AlO3Rh (R3c) by r2SCAN -> net spin moment 0.00 Bohr magnetons per atom
Au3GaSb2 (P-62m) by r2SCAN+rVV10 -> spectral bandwidth of optical hyperbolicity 0.00 eV, C* 4, L* colour parameter 89, redness (a*) -2, b* color value (+ yellow, − blue) 4, plasma energy (minimum over polarisation directions) 4.94 eV
NaTe3 (P4/nmm) by r2SCAN+rVV10, for the best-conducting or the mean polarisation -> lowest plasmon energy (best-conducting or mean polarization) 4.19 eV
lithium tetrafluoroborate (I-4) by r2SCAN+rVV10 -> εs 2.8
NaAgAs2Te4 (C2/m) by r2SCAN+rVV10 -> frequency of the lowest Γ-point optical mode 35 1/cm, frequency of the highest optical mode at the Γ point (LO–TO splitting included) 201 1/cm
Cs2Rb2(N3)3Cl (Pn-3) by HSE06 -> calculated smallest direct gap 5.08 eV, calculated energy gap including spin-orbit interaction 5.07 eV
Au2S8Zn7 (F-43m) by r2SCAN -> ρ 5.35 g/cc, E_coh 3.02 eV atom⁻¹
CaO4Rb2Si (I-4) by r2SCAN -> net spin moment 0.00 Bohr magnetons per atom